Simulation summary

crystal, system, functional, remark, result
"Si(100)-(2×1) with every dimer capped by one OH and one H, the OH groups aligned on one side of the row", "Cl atom (bonded to Si of the surface) of reacted GeCl4 (split into Cl3Ge (on Si) and Cl (on Si)), θ = 0.85 nm⁻²", r²SCAN+rVV10, "the surface is metastable, as it has a lower form; includes a rearrangement of the slab; other products may be lower", bond length Cl-Si (to the surface) 2.08 Å; height above the adsorbate-free surface's top heavy atom -0.1 Å
OH-terminated m-HfO2(001) (7.6 bridging OH nm⁻²), "Cl atom (in Cl5Si2; bonded to Si, and to Hf of the surface; accepting an H bond from O) of the adsorbed product of the step O-H* + Si2Cl6 → O-Si(SiCl3)Cl2* + HCl (SiCl3 = trichlorosilyl), θ = 0.95 nm⁻²", r²SCAN+rVV10, the product may have lower forms, bond length Cl-Si 2.27 Å; bond length Cl-Hf (to the surface) 2.68 Å; hydrogen-bond length from H to its acceptor (accepted from O) 2.50 Å; height above the adsorbate-free surface's top heavy atom 1.2 Å
pristine TiN(100), "Cl atom (bonded to Si, and to Ti of the surface; one of 2 alike) of intact adsorbed SiMe2Cl2, θ = 0.86 nm⁻²", r²SCAN+rVV10, "partly dissociated, with a bond stretched by over 18%; at best metastable, as a reacted form is lower", bond length Cl-Si 2.43 Å; bond length Cl-Ti (to the surface) 2.51 Å; height above the adsorbate-free surface's top heavy atom 2.4 Å